surface-fluorinated monoclinic HfO2(-111) (F coverage: 18.3 atoms/nm²), ligand transfer F* + Zn(CH3)2 → CH3* + ZnF(CH3), which hands CH3 to a top Hf atom (originally bonded to 5 F and 3 O), A = 1.31 nm² per surface cell
functional: transition-state theory on ωB97M-V//r2SCAN+rVV10
remark: r2SCAN+rVV10 missed its lab check on barriers; a lower path may exist; the products lie above the transition state; the starting site has a lower form; the surface is metastable, as it has a lower form
log10 of the rate of crossing the barrier in s⁻¹ (from the gas at 1 Torr, per free site, 150 °C): -3.6
log10 of the rate of crossing the barrier in s⁻¹ (from the gas at 1 Torr, per free site, 250 °C): -2.7
log10 of the rate of crossing the barrier in s⁻¹ (from the gas at 1 Torr, per free site, 350 °C): -2.1
log10 of the rate constant of crossing the barrier in s⁻¹ (from the adsorbed state, 150 °C): 2.2
log10 of the rate constant of crossing the barrier in s⁻¹ (from the adsorbed state, 250 °C): 4.0
log10 of the rate constant of crossing the barrier in s⁻¹ (from the adsorbed state, 350 °C): 5.2

Si(110) surface with its remaining dangling bonds terminated by H, reaction Si2H6(g) → SiH3* + SiH3* (dissociative adsorption) at two bonded surface atoms (bare Ge and bare Ge), lateral cell area of 1.25 nm²
functional: transition-state theory on HSE06-D3(BJ)//r2SCAN+rVV10 with a CCSD(T) cluster correction
remark: r2SCAN+rVV10 missed its lab check on barriers
log10 of the rate of crossing the barrier in s⁻¹ (from the gas at 1 Torr, per free site, 400 °C): -2.1
log10 of the rate of crossing the barrier in s⁻¹ (from the gas at 1 Torr, per free site, 600 °C): -1.3
log10 of the rate of crossing the barrier in s⁻¹ (from the gas at 1 Torr, per free site, 800 °C): -0.7
log10 of the rate of crossing the barrier in s⁻¹ (from the gas at 1 Torr, per free site, 1000 °C): -0.2
log10 of the rate constant of crossing the barrier in s⁻¹ (from the adsorbed state, 400 °C): 5.2
log10 of the rate constant of crossing the barrier in s⁻¹ (from the adsorbed state, 600 °C): 6.7